DFT results

Calculations on KAg2 (P63/mmc) with r2SCAN meta-GGA yield a permittivity at 633 nm (ε1) of -4.6 and a permittivity at 633 nm (ε2) of 14.

Calculations on tetragonal Sc₃Te (#123) with r2SCAN meta-GGA yield a permittivity at 633 nm (ε1) of 3.2 and a permittivity at 633 nm (ε2) of 11.

With r2SCAN meta-GGA, we obtain for cubic ZrTiMoPt (#216) a permittivity at 633 nm (ε1) of 2.6 and a permittivity at 633 nm (ε2) of 27.

Calculations on cubic TaMnFeIr (#216) with r2SCAN meta-GGA yield a permittivity at 633 nm (ε1) of 7.9 and a permittivity at 633 nm (ε2) of 29.

Calculations on cubic Rb₄AcPa₃O₁₂ (#229) with r2SCAN meta-GGA yield a permittivity at 633 nm (ε1) of 1.4 and a permittivity at 633 nm (ε2) of 0.83.

Calculations on Ba2Pd6ZnB (R-3m) with r2SCAN meta-GGA yield a permittivity at 633 nm (ε1) of 3.7 and a permittivity at 633 nm (ε2) of 24.

With r2SCAN meta-GGA, we obtain for orthorhombic BaIn₂Ge (#63) a permittivity at 633 nm (ε1) of 2.1 and a permittivity at 633 nm (ε2) of 25.

With r2SCAN meta-GGA, we obtain for cubic PdAu (#221) a permittivity at 633 nm (ε1) of -11 and a permittivity at 633 nm (ε2) of 16.